Calculated properties

Al6TeO12 in R-3, rhombohedral
functional: r2SCAN
calculated VBM–CBM gap: 4.4 eV